CrB-type YSi (Cmcm), -4.5% uniaxial strain along [010]
functional: WC
volume: 20.4 Å³/atom

BeO (P42/mnm), at 2.5 GPa
functional: HSEsol
computed band gap: 9.05 eV
experimental value: BeO (P63mc) at ambient pressure: band gap = 10.5 eV (300 K, average over anisotropy)